Compound & Case & Theory & Remark & Result \\
\hline
the reaction Ru(Me-amd)2(CO)2* → Ru(CH3NC(CH3)NCH2)(Me-amd)(CO)2* + H* on Ru(0001) & Me-amd: N,N'-dimethylacetamidinate & harmonic transition-state theory on optB88-vdW//rev-vdW-DF2 & the same calculation in rev-vdW-DF2 missed its lab check on barriers & log10 of the forward rate constant in s⁻¹ at 200 °C 7.1; log10 of the forward rate constant in s⁻¹ at 300 °C 8.2; log10 of the forward rate constant in s⁻¹ at 400 °C 9.0; log₁₀(k_−1/s⁻¹), reverse step, per site with θ = 1 for each reacting adsorbate, T = 300 °C -4.4; log10 of the reactive sticking coefficient at 300 °C 0.0 \\
MoOCl$_3$(ads) → MoCl$_3$(ads) + O(ads) on the Mo(110) surface & - & harmonic transition-state theory on RPBE//rev-vdW-DF2 & it probably has a faster way to split; further bonds break past the saddle & log10 of the forward rate constant in s⁻¹ at 200 °C 7.8; log10 of the forward rate constant in s⁻¹ at 300 °C 8.6; log10 of the forward rate constant in s⁻¹ at 400 °C 9.2; log₁₀(k_−1/s⁻¹), reverse step, per site with θ = 1 for each reacting adsorbate, T = 300 °C 6.7; log10 of the reactive sticking coefficient at 300 °C 0.0 \\
CHCO(ads) → CHC(ads) + O(ads) on the Ir(211) surface & - & harmonic transition-state theory on RPBE//rev-vdW-DF2 & - & log10 of the forward rate constant in s⁻¹ at 200 °C -5.0; log10 of the forward rate constant in s⁻¹ at 300 °C -1.8; log10 of the forward rate constant in s⁻¹ at 400 °C 0.5; log₁₀(k_−1/s⁻¹), reverse step, per site with θ = 1 for each reacting adsorbate, T = 300 °C -7.7 \\
C$_2$H$_5$* fragmentation step giving CH$_3$* + CH$_2$* on an Al$_3$Sc(111) slab with an Al/Sc mixed termination & - & harmonic transition-state theory on optB88-vdW//rev-vdW-DF2 & the same calculation in rev-vdW-DF2 missed its lab check on barriers & log10 of the forward rate constant in s⁻¹ at 200 °C -4.6; log10 of the forward rate constant in s⁻¹ at 300 °C -1.5; log10 of the forward rate constant in s⁻¹ at 400 °C 0.8; log₁₀(k_−1/s⁻¹), reverse step, per site with θ = 1 for each reacting adsorbate, T = 300 °C -5.0 \\
SiH$_3$OC(CH$_3$)(CHC(CH$_3$)(O))* → acac* + SiH$_3$* on the Si-terminated PtSi(011) surface (b < a < c) & acac: acetylacetonate & harmonic transition-state theory on RPBE//rev-vdW-DF2 & a lower, chelated state may have been missed; the saddle is mainly another motion than the bond's breaking & log10 of the forward rate constant in s⁻¹ at 200 °C 3.3; log10 of the forward rate constant in s⁻¹ at 300 °C 5.0; log10 of the forward rate constant in s⁻¹ at 400 °C 6.2 \\
surface reaction Ta(NH$_2$)Cl$_5$(ads) → Ta(HCl)(NH)Cl$_4$(ads) on N-terminated ε-TaN(10-11) & - & harmonic transition-state theory on optB88-vdW//rev-vdW-DF2 & the same calculation in rev-vdW-DF2 missed its lab check on barriers; the barrier may be too low, as DFT didn't follow the whole path & log10 of the forward rate constant in s⁻¹ at 200 °C -4.0; log10 of the forward rate constant in s⁻¹ at 300 °C -0.8; log10 of the forward rate constant in s⁻¹ at 400 °C 1.4; log10 of the reverse rate constant in s⁻¹ at 300 °C 2.0 \\
the reaction Al(CH3O)Cl* → AlCl* + CH3O* on Al-terminated Al3Ta(110) & - & harmonic transition-state theory on rev-vdW-DF2 & this method missed its lab check on barriers; the saddle has no imaginary mode on a rigid slab & log10 of the forward rate constant in s⁻¹ at 200 °C 4.6; log10 of the forward rate constant in s⁻¹ at 300 °C 6.0; log10 of the forward rate constant in s⁻¹ at 400 °C 7.0; log₁₀(k_−1/s⁻¹), reverse step, per site with θ = 1 for each reacting adsorbate, T = 300 °C 12.2 \\
surface reaction CH$_2$CHCH$_2$_ads → CH$_2$CHCH_ads + H_ads on IrAl(110), Al/Ir termination & - & harmonic transition-state theory on rev-vdW-DF2 & this method missed its lab check on barriers & log10 of the forward rate constant in s⁻¹ at 200 °C 4.9; log10 of the forward rate constant in s⁻¹ at 300 °C 6.3; log10 of the forward rate constant in s⁻¹ at 400 °C 7.4; log₁₀(k_−1/s⁻¹), reverse step, per site with θ = 1 for each reacting adsorbate, T = 300 °C 6.8 \\
the reaction SiI3N(C(CH3)(NCH(CH3)2))(CH(CH3)2)* → iPr-amd* + SiI3* on Si-terminated NiSi2(111) & iPr-amd: N,N'-diisopropylacetamidinate & harmonic transition-state theory on r²SCAN+rVV10//rev-vdW-DF2 & the same calculation in rev-vdW-DF2 missed its lab check on barriers; a lower, chelated state may have been missed & log10 of the forward rate constant in s⁻¹ at 200 °C -6.1; log10 of the forward rate constant in s⁻¹ at 300 °C -2.9; log10 of the forward rate constant in s⁻¹ at 400 °C -0.7 \\
fragmentation of surface-bound SiH$_3$SiH$_2$ into surface-bound SiH$_3$ and SiH$_2$ on the silicon-terminated (10-11) face of MoSi$_2$ in its hexagonal form & - & harmonic transition-state theory on RPBE//rev-vdW-DF2 & a bond is so stretched that an adsorbate may be little more than its pieces; further bonds break past the saddle & log10 of the forward rate constant in s⁻¹ at 200 °C 12.5; log10 of the forward rate constant in s⁻¹ at 300 °C 12.7; log10 of the forward rate constant in s⁻¹ at 400 °C 13.0 \\
dissociation of adsorbed CH$_2$CHCH$_2$ into adsorbed CH$_2$CHCH and an adsorbed H atom on Si-terminated MnP-type RhSi(011) (axes b < a < c) & - & harmonic transition-state theory on rev-vdW-DF2 & this method missed its lab check on barriers & log10 of the forward rate constant in s⁻¹ at 200 °C 3.6; log10 of the forward rate constant in s⁻¹ at 300 °C 5.2; log10 of the forward rate constant in s⁻¹ at 400 °C 6.3; log₁₀(k_−1/s⁻¹), reverse step, per site with θ = 1 for each reacting adsorbate, T = 300 °C 6.1 \\
reaction Ni(EtCp)* + H* → Ni* + EtCpH* on Al/Ni-terminated NiAl(110) & EtCpH: 1-ethylcyclopentadiene & harmonic transition-state theory on RPBE//rev-vdW-DF2 & only an estimate, as no saddle converged & base-10 logarithm of the per-site forward rate constant in s⁻¹ at 200 °C and unit coverages -12.6; base-10 logarithm of the per-site forward rate constant in s⁻¹ at 300 °C and unit coverages -8.3; base-10 logarithm of the per-site forward rate constant in s⁻¹ at 400 °C and unit coverages -5.2; log₁₀(k_−1/s⁻¹), reverse step, per site with θ = 1 for each reacting adsorbate, T = 300 °C 7.4 \\
elementary step SiClF$_2$* + * → SiClF* + F* on TaSi$_2$(10-12) with Si termination & - & harmonic transition-state theory on optB88-vdW//rev-vdW-DF2 & the same calculation in rev-vdW-DF2 missed its lab check on barriers & log10 of the forward rate constant in s⁻¹ at 200 °C 9.6; log10 of the forward rate constant in s⁻¹ at 300 °C 10.3; log10 of the forward rate constant in s⁻¹ at 400 °C 10.6 \\
splitting of surface-bound AlH$_2$(acac) into AlH$_2$ and acac adsorbates on the CoAl(110) surface terminated by aluminum and cobalt & acac: acetylacetonate & harmonic transition-state theory on rev-vdW-DF2 & this method missed its lab check on barriers; a much lower path may exist & log10 of the forward rate constant in s⁻¹ at 200 °C -7.7; log10 of the forward rate constant in s⁻¹ at 300 °C -4.5; log10 of the forward rate constant in s⁻¹ at 400 °C -2.1; log₁₀(k_−1/s⁻¹), reverse step, per site with θ = 1 for each reacting adsorbate, T = 300 °C 5.8; log10 of the reactive sticking coefficient at 300 °C 0.0 \\
CHOH* fragmentation step giving CH* + OH* on a Ti$_5$Si$_3$(0001) slab with an Si/Ti mixed termination & - & harmonic transition-state theory on r²SCAN+rVV10//rev-vdW-DF2 & the same calculation in rev-vdW-DF2 missed its lab check on barriers; run without spin, with rev-vdW-DF2's change with spin added; the program warned about an electronic state & log10 of the forward rate constant in s⁻¹ at 200 °C 12.2; log10 of the forward rate constant in s⁻¹ at 300 °C 12.4; log10 of the forward rate constant in s⁻¹ at 400 °C 12.5; log₁₀(k_−1/s⁻¹), reverse step, per site with θ = 1 for each reacting adsorbate, T = 300 °C -10.8 \\
surface reaction PF$_2$* → PF* + F* on the Si-terminated IrSi(011) surface (axes b < a < c) & - & harmonic transition-state theory on r²SCAN+rVV10//rev-vdW-DF2 & the same calculation in rev-vdW-DF2 missed its lab check on barriers & log10 of the forward rate constant in s⁻¹ at 200 °C 7.6; log10 of the forward rate constant in s⁻¹ at 300 °C 8.5; log10 of the forward rate constant in s⁻¹ at 400 °C 9.2; log₁₀(k_−1/s⁻¹), reverse step, per site with θ = 1 for each reacting adsorbate, T = 300 °C -0.3 \\